DFT results

## tetragonal NiInCl₃ (nickel indium chloride) [I4/mcm, tetragonal]
r2SCAN+U+rVV10 results
net spin moment: 0.00 μB/atom